At the r2SCAN+rVV10 on rescaled r2SCAN geometries level, O bound to the Si vacancy in tetragonal MoSi$_{2}$ (molybdenum disilicide) (I4/mmm) (2 Si and 1 Mo around the oxygen atom) (remark: not checked against measurements) shows a binding energy of interstitial O to the vacancy (positive if they attract, without zero-point energy) of 2.12 eV and a binding energy of interstitial O to the vacancy (positive if they attract, with zero-point energy from r2SCAN) of 2.15 eV.

At the PBEsol on rescaled r2SCAN geometries level, O bound to the Si vacancy in hexagonal NbSi$_{2}$ (niobium disilicide) (P6$_{2}$22) (oxygen with 1 Si in its first coordination shell) (remark: not checked against measurements) shows a binding energy of interstitial O to the vacancy (positive if they attract, without zero-point energy) of 1.71 eV and a binding energy of interstitial O to the vacancy (positive if they attract, with zero-point energy from r2SCAN) of 1.72 eV.

According to DFT-r2SCAN, O bound to the Nb vacancy in hexagonal NbN (niobium mononitride) (P$\bar{6}$m2) (2 Nb and 4 N around the oxygen atom) (remark: not checked against measurements) has a binding energy of interstitial O to the vacancy (positive if they attract, without zero-point energy) of 0.82 eV and a binding energy of interstitial O to the vacancy (positive if they attract, with zero-point energy) of 0.85 eV.